With HSE06, we obtain for Zn substituting for Pd (4-fold site) in La2Pd3IrSn4 (space group C222) (1 in 9) a substitution energy E_sub of 1.21 eV.